A neutral bromine-on-carbon antisite (Br_C) in YCBr [C2/m] (24-atom cell) was studied in vdW-DF-cx, where its density of states within about 0.4 eV of the Fermi level equals 0.221 states/eV per atom.
Within GGA-PBE, LiMg2Ag [Fm-3m] is found to have a volume of 18.6 Å³/atom.
Within PBE+D3(BJ), a sheet of InGaSeTe [R3m] (1 layer) is found to have a cleavage energy of 0.32 J/m2.
SnTiBa2O6 [P4/mmm] was studied in SevenNet-0+D3(BJ) (machine-learned potential), where its volume equals 13.6 Å³/atom.